Simulation summary

Calculations on antipolar orthorhombic (Pbca) ZrO2 with Bi on 6.25% of the cation sites and compensating vacancies on 1.56% of the O sites (stress-free, one quasi-random Zr30Bi2O63 cell) with r2SCAN+rVV10 yield an average Bader charge of Bi of 1.99 e, an average Bader charge of Zr of 2.69 e and an average Bader charge of O of -1.34 e.
Calculations on t-phase ZrO2 (space group P42/nmc) with 6.25 cation% Lu and 6.25 cation% Ta (zero pressure, one Zr28Lu2Ta2O64 SQS) with LDA (remark: not checked against measurements) yield a direction-averaged optical permittivity of 5.57.
With r2SCAN ΔSCF on HSE06 geometries, we obtain for an O atom (bonded to 2 Ge at 1.91 Å and 1 Al at 1.91 Å; 0.5 Å into the amorphous Al2O3 from the interface) in a stack of Al2O3-on-germanium system with (001) substrate orientation (remark: atoms' shifts narrowly missed their lab check; one small model of the interface) an EB − ⟨EB⟩ for O 1s (average taken inside the amorphous Al2O3) of 0.57 eV.
With LAK on r2SCAN geometries, we obtain for a Ga atom (bonded to 4 O; 2.65 Å from the defect) at interstitial H (charge +1; as a hydroxyl; nearest metals Ga at 2.4 Å, Ga at 2.5 Å, Ga at 2.6 Å, Ga at 2.6 Å and Ga at 2.7 Å) in a-Ga2O3 (remark: such values missed their lab check; a learned potential made the glass) a ⁷¹Ga quadrupolar coupling constant C_Q of 38.0 MHz.
With B3LYP-D4/C-PCM with no outer waters, we obtain for [Ge(H3SiO4)2(OH)2] in water (tetrahedral, singlet, ligand bound by 2 O, protonated at O ×6; ligand, in any protonation state: silicate) a minimum bond distance r(Ge–O_lig) of 1.765 Å, a longest bond length from Ge to the ligand's O of 1.774 Å, a shortest Ge–OH bond length of 1.757 Å and a length of the longest germanium–hydroxide bond of 1.767 Å.
With HISS + transition-state theory with a kT/h prefactor, we obtain for an S vacancy near the a-SiO2/monolayer-MoS2 interface (1.5 Å into the monolayer MoS2 from interface 1, total charge +2, reaction: H in the S vacancy + H on a nearby anion → the vacancy + H2) (remark: one path at one site in one model; the H2 is bound to the site; not checked against measurements) a base-10 logarithm of the zero-point-corrected forward rate in s⁻¹ at 125 °C of 9.7 and a base-10 logarithm of the zero-point-corrected forward rate in s⁻¹ at 400 °C of 11.3.
With transition-state theory on r2SCAN+rVV10, we obtain for the reaction Hf(NMe2)4 → Hf(NMe2)3* + NMe2* (Hf(NMe2)4 = tetrakis(dimethylamido)hafnium) at a full inhibitor layer of (dimethylamino)trimethylsilane (bound by SiMe3(NMe2) → SiC5H14N* + ½ H2; 2.0 per nm²) on bare Co(0001) (1.47 nm² cell, gas at 10 Pa) (remark: not checked against measurements; a structure isn't fully relaxed; from a constrained structure, not a true saddle; the inhibitors move aside, over an unknown barrier; with estimated vibrations) a log10(A / s⁻¹) for the reaction from the adsorbed state at 250 °C of 9.9 and a log10 of the surface reaction rate constant relative to the adsorbed state, k in s⁻¹, T = 250 °C of -13.1.
With scalar-relativistic LDA, we obtain for an isolated neutral C–Ne atom pair (lowest-energy state found, with respect to the isolated atoms) (remark: not checked against measurements) an interaction energy at a separation of 0.3 Å of 664.8 eV, an interaction energy at a separation of 0.35 Å of 473.1 eV, an interaction energy at a separation of 0.4 Å of 338.4 eV, an interaction energy at a separation of 0.45 Å of 243.1 eV, an interaction energy at a separation of 0.5 Å of 175.8 eV and an interaction energy at a separation of 0.6 Å of 94.42 eV.
With r²SCAN, we obtain for an In atom (bonded to 5 O; 3.89 Å from the defect) at an O vacancy (charge 0; the missing O was bonded to 2 In, 1 Ga and 1 Zn; nearest metals Ga at 1.6 Å, In at 1.9 Å, Zn at 2.0 Å, In at 2.3 Å and In at 3.6 Å) in amorphous InGaZnO4 (cooled at 270 K/ps) (remark: such values missed their lab check, which had only other elements; a learned potential made the glass; the sign means little, as η is near 1) a quadrupole coupling constant C_Q of ¹¹⁵In of -172 MHz and a quadrupolar asymmetry parameter ηQ of 0.98.
With scalar-relativistic Hartree-Fock, we obtain for an isolated pair of neutral N and Rb atoms (lowest electronic state found, head-on collision, by centre-of-mass energy) (remark: not checked against measurements) a minimum approach distance at an energy of 1 eV of 2.189 Å, a minimum approach distance at an energy of 3 eV of 1.864 Å, a minimum approach distance at an energy of 10 eV of 1.390 Å, a minimum approach distance at an energy of 30 eV of 1.094 Å, a minimum approach distance at an energy of 100 eV of 0.846 Å and a minimum approach distance at an energy of 300 eV of 0.624 Å.
With r²SCAN, we obtain for Bi_i in amorphous Al2O3 (charge q = +3, EF − E_VBM = Eg/2, mean of the per-cell minimum-energy sites) (remark: not checked against measurements; a learned potential made the glass; the glass settled further in some cells) a heat of solution relative to bulk Bi of 3.66 eV and a solution energy relative to an isolated Bi atom of 1.38 eV.
Calculations on Al_i in amorphous Nb2O5 (charge +3 e, most stable site in each amorphous cell, cell-averaged) with r²SCAN (remark: this method missed its lab check; a learned potential made the glass) yield a nearest-neighbor distance of Al of 1.75 Å.
With a collision-limit estimate on CCSD(T)//PBE0-D3(BJ), we obtain for the gas-phase reaction AlCl2(OMe) → AlCl(OMe) + Cl (remark: not checked against measurements) a log10 of an upper bound on the high-pressure rate constant in s⁻¹ at 200 °C of -36.7, a log10 of an upper bound on the high-pressure rate constant in s⁻¹ at 300 °C of -27.4 and a log10 of an upper bound on the high-pressure rate constant in s⁻¹ at 400 °C of -20.8.
With RPBE//r2SCAN+rVV10, we obtain for the removal of one surface atom as SiHCl2(g) on H-terminated Si(110) (one H per top Si atom) with 3.2 HCl per nm² adsorbed (1.25 nm^2 surface supercell) (remark: not checked against measurements; a rebuilt layer, which a real surface needn't reach; an upper bound) a removal energy at the easiest site found, with any ligands taken from the surface of 1.91 eV.
With HSE, we obtain for N on O's site next to a vacancy of Zn in wurtzite ZnO in P63mc (charge +1, spin 1, about C1 symmetry, nucleus: O with 4 Zn at 1.93 to 2.00 Å, 3.18 Å from the atom with the most spin) a Fermi contact hyperfine coupling a_iso of ¹⁷O of -3.88 MHz, a uniaxial hyperfine constant b of the oxygen-17 nucleus (A∥ = a + 2b) of -1.45 MHz, a ¹⁷O CQ of -0.61 MHz, an electric field gradient asymmetry parameter of 0.33, a Voronoi spin population of the atom of 0.015 electrons and an integrated s spin density inside the atomic PAW sphere of 0.001 electrons.
Calculations on gaseous PdCl2 (name: palladium dichloride) with ωB97X-D3(BJ) yield a central atom–ligand distance d(Pd–Cl) of 2.208 Å and an angle between two Pd–Cl bonds of 180 degrees.